First-principles data

hybrid DFT (HSE06) run on zinc oxide (ZnO), O_i defect, charge +1, spin 1/2, about C1 symmetry, nucleus: Zn with 4 O at 1.91 to 2.07 Å, 2.07 Å from the atom with the most spin, mean of 2 alike (remark: the isotropic part lacks core polarization) finished: isotropic hyperfine coupling constant of ⁶⁷Zn = -7.11 MHz, axial component (A∥ − A_iso)/2 of the ⁶⁷Zn hyperfine tensor = 1.48 MHz